Simulation summary

PBEsol gives Mo₂RuAl₉ (P312) a ρ(300 K) of 59.1 μΩ cm.
PBEsol predicts that Ti₂ZrZn₃ (P4/mmm) (on the lattice of Ti2NbZn3) (remark: doubtful) has a ρ(300 K) of 19.6 μΩ cm.
PBEsol predicts that Mo₄Ru₃Al (P4/mmm) has a ρ(300 K) of 26.0 μΩ cm.
r2SCAN predicts that BaLuTe2 (R-3m) (on the lattice of BaLaTe2) has a ρ(300 K) of 42.3 μΩ cm.
PBEsol predicts that SrNi₂Ga₃ (P6/mmm) has a ρ(300 K) of 31.2 μΩ cm.
PBEsol gives Mg4RhCu3 (P4/mmm) a ρ(300 K) of 8.6 μΩ cm.
PBEsol predicts that Ti₂Nb₃CN₄ (P6̄m2) has a ρ(300 K) of 101.4 μΩ cm.
r2SCAN gives YZn₂Al (R3̄m) a ρ(300 K) of 24.0 μΩ cm.
r2SCAN predicts that LiPdP (F4̄3m) (on the lattice of CuPdP) has a ρ(300 K) of 15.7 μΩ cm.
PBEsol predicts that LaZn₃ (Pmmn) has a ρ(300 K) of 46.3 μΩ cm.
PBEsol gives MgSc₃O (Pmmm) a ρ(300 K) of 24.4 μΩ cm.
r2SCAN gives BaSr₂Mg (P4/mmm) a ρ(300 K) of 49.3 μΩ cm.
r2SCAN gives Sc₂AgGa₃ (P3m1) a ρ(300 K) of 28.7 μΩ cm.
PBEsol gives WMoRu₅Ag (Amm2) a ρ(300 K) of 28.9 μΩ cm.
r2SCAN predicts that Ba₂In₃Sn (Cm) has a ρ(300 K) of 120.4 μΩ cm.
r2SCAN gives TaWCN (P6̄m2) (remark: doubtful) a ρ(300 K) of 32.1 μΩ cm.